N out-diffusion at Si-terminated NbSi₂(101̄2), nitrogen at 1.0 atoms/nm², resurfacing from the most favorable site at most 2.15 Å deep to the most favorable surface site | RPBE on rescaled rev-vdW-DF2 geometries (remark: not checked against measurements) | overall barrier (without zero-point energy): 0.46 eV
O diffusing outward at the Ru(101̄0) surface, O coverage 14.4 nm⁻² (10 per cell), least strongly bound atom, lowest-energy site at depth 2.15–4.3 Å → lowest-energy subsurface site at depth ≤ 2.15 Å, others stay on the surface | r2SCAN+rVV10 on rescaled rev-vdW-DF2 geometries (remark: not checked against measurements) | overall barrier (without zero-point energy): 1.41 eV
α-cristobalite SiO₂(101) with 4.9 single Si-OH groups per nm², reaction O-AlMeCl* + H2O + H2O → O-AlCl(OH)* + CH4 + H2O (co-reactant's ligand exchange; following O-H* + AlMe2Cl → O-AlMeCl* + CH4; the grafted Al is bonded to one O and one OH of the surface), slab model with a 1.63 nm² lateral cell | ωB97M-V//r2SCAN+rVV10 (remark: r2SCAN+rVV10 missed its lab check on barriers; the path ends above the lowest product, and the step's own rise may be far lower) | overall barrier (largest rise from any state to a later one, desorption included): 1.70 eV
fluorinated β-Ga2O3(010), with 11.6 F per nm², ligand transfer F* + TiCl4 → Cl* + TiFCl3, which hands Cl to a top Ga atom (originally bonded to 3 F and 2 O), 1.37 nm² cell | RPBE//r2SCAN+rVV10 (remark: r2SCAN+rVV10 missed its lab check on barriers; a higher saddle may lie on the way; a lower path may exist; a more strongly bound state lies off this path; the saddle may be that of another motion; the surface is metastable, as it has a lower form) | overall barrier (largest rise from any state to a later one, desorption included): 0.27 eV